Within PET-OMat-S (machine-learned potential), cubic GeC₇ in P4̄3m is found to have an energy of mixing from Ge and C in the Fd-3m structure of 690.0 meV/atom.